Computed values

antifluorite Li₂Se by PBE → bulk elastic modulus 34 GPa
trigonal LaAl₂Ga₂ (P3̄m1) by PET-OMat-S (machine-learned potential) → E_form -0.31 eV atom⁻¹
rhombohedral NaBiSe₂ (R3̄m) by HSE06 → theoretical smallest valence-to-conduction band gap at the same k-point 1.884 eV
cubic BAs (F-43m), at 3 GPa by PBE → bulk elastic modulus 144 GPa; vs experiment: BAs (cubic, F-43m) at ambient pressure: bulk modulus 148 GPa
zinc blende BP, -1.5% biaxial strain parallel to (001) by WC → energy relative to the unstrained structure 6.369 meV per atom, average in-plane normal stress (+ tensile, − compressive) -5.875 GPa
GaInBP3 (P3m1) by PBEsol → theoretical smallest valence-to-conduction band gap at the same k-point 0.220 eV
rock salt MgSe (Fm3̄m) by HSE06@PBE → theoretical smallest valence-to-conduction band gap at the same k-point 3.621 eV; vs experiment: MgSe (zincblende, F-43m): band gap 4.0 eV
A15 Nb₃Sb, uniaxial [001] strain of -1.2% by r2SCAN → energy relative to the unstrained structure 2.353 meV per atom, applied uniaxial stress (σ > 0 for tension) -3.382 GPa